DFT results

* product complex (PC) for InF3 + HBr → InBrF2 + HF (protolysis, gas phase), spin-zero state: ωB97X-D3(BJ) H-F internuclear distance for the bond formed in going from reactants to products 0.98 angstrom, H–F Mayer BO (bond made in the reaction) 0.79
* the transition state of the gas-phase protolysis GaF3 + CH3SH → Ga(CH3S)F2 + HF, singlet path: ωB97X-D3(BJ) incipient H–F bond distance 1.18 angstrom, MBO(H···F) for the bond being formed 0.42
* initial complex formed between InFI2 and HI in the gas phase before protolytic cleavage to InI3 and HF, spin-zero state: ωB97X-D3(BJ) H-F internuclear distance for the bond formed in going from reactants to products 2.48 angstrom, H–F Mayer BO (bond made in the reaction) 0.00